Within SG4, Pb substituting for Bi in Mg4Ag5Bi (P4/mmm) (1 in 4) (remark: doubtful) is found to have a density of states N(E) averaged over approximately E$_F$ ± 0.4 eV of 0.274 states/eV per atom.

Within OFR2, Ni$_2$PtCo (I$\bar{4}$m2, #119) is found to have a density of states N(E) averaged over approximately E$_F$ ± 0.4 eV of 1.202 states/eV per atom, a spin polarisation of the electronic states near the Fermi level of -59.06 % and a largest on-site spin moment of 1.856 μB.

Fluorine on the oxygen site (site 4 of 4) in Sn$_3$GeO$_8$ (Pmmm, #47) (1 out of 16) was studied in SevenNet-0+D3(BJ) (machine-learned potential), where its substitution energy equals 0.40 eV.

Within MS1, a neutral Os-on-Sb antisite in NbOsSb (F-43m) (24-atom cell, from the pure elements) is found to have a formation energy E$_f$ of 3.89 eV.

Within r2SCAN meta-GGA, a (101)-oriented surface of PdMg$_2$ (I4/mcm, #140) (10.5 Å slab) is found to have a vacuum work function of 3.84 eV.

Within PBEsol+D3(BJ), Ga4TeSeS2 (Cm) is found to have a theoretical VBM–CBM gap of 0.99 eV.

Manganese on the copper site in Al$_3$CuCo$_2$ (P4/mmm, #123) (1 out of 4) was studied in r2SCAN meta-GGA, where its density of states N(E) averaged over approximately E$_F$ ± 0.4 eV equals 0.423 states/eV per atom.

Within rVV10, a sheet of WMoSSe3 (Pmc21) (3 layers) is found to have a cleavage energy E$_{cl}$ of 0.49 J m-2.